Computed values

Crystal, Space group, System, Functional, Remark, Result
WMoSTe3, "P21/m, No. 11", "ultrathin sheet, 2-layer-thick film", HSEsol, -, electron affinity 3.50 eV
infinite-layer SrCuO2, "P4/mmm, No. 123", "substitutional As on the O site, site fraction 1/16", HSE12s, -, density of states within about 0.4 eV of the Fermi level 0.141 states/eV per atom
BaCa2P2(10-11) surface, "P-3m1, No. 164", film thickness 10.8 Å, HISS, -, calculated smallest direct gap 2.553 eV
VSn2TaSe8, "P2/m, No. 10", "substitutional Te on the Se site (next to 1 Sn and 2 Ta), site fraction 1/16", HSE06+D3(BJ), "doubtful: the cells may differ in a second way, such as a distortion that only some of them made, so their differences needn't come from the stated change", net spin moment of the cell 2.904 μB; largest spin moment on one atom 1.880 μB